{"compound": "La2MgSb2", "space_group": "P4/mbm, no. 127", "method": "r2SCAN+rVV10", "electrons per atom (filled shells, Sb 5p)": 3.8, "band centre from the Fermi level (filled shells, Sb 5p) [eV]": -2.61}
{"compound": "La7NiPt4", "space_group": "Cm, no. 8", "method": "r²SCAN", "electrons per atom (filled shells, La 5d)": 2.1, "band centre from the Fermi level (filled shells, La 5d) [eV]": -2.27, "electrons per atom (filled shells, La 4f)": 0.2, "band centre from the Fermi level (filled shells, La 4f) [eV]": -2.33, "electrons per atom (filled shells, Ni 3d)": 8.9, "band centre from the Fermi level (filled shells, Ni 3d) [eV]": -2.17}